Simulation summary

1. Ca2Pd3Sb [P63/mmc], Sn substituting for Sb, 1 in 6: SOGGA density of states within about 0.4 eV of the Fermi level 0.488 states/eV per atom
2. VW3Rh8 [C2/m]: HISS+SOC density of states within about 0.4 eV of the Fermi level 0.506 states/eV per atom
3. HfCoIn5 [P4/mmm], Cd substituting for In (12-fold site), 1 in 20: r²SCAN+rVV10+SOC density of states within about 0.4 eV of the Fermi level 0.407 states/eV per atom
4. Cu7Si [Fm-3m], As substituting for Si, 1 in 4: r²SCAN+SOC density of states within about 0.4 eV of the Fermi level 0.263 states/eV per atom
5. Ir4SeO7 [R-3], closely spaced impurity pair: HSE06 hybrid DFT density of states within about 0.4 eV of the Fermi level 0.473 states/eV per atom
6. CaYRh2 [P4/mmm], neutral Rh vacancy, 32-atom cell: DFT (PBEsol) density of states within about 0.4 eV of the Fermi level 0.430 states/eV per atom
7. Sr2CoMoO6 [I4/m]: DFT (PBEsol) density of states within about 0.4 eV of the Fermi level 0.345 states/eV per atom, largest spin moment on one atom 2.590 μB
8. YRu2GeP [I4mm]: HSE12 density of states within about 0.4 eV of the Fermi level 0.263 states/eV per atom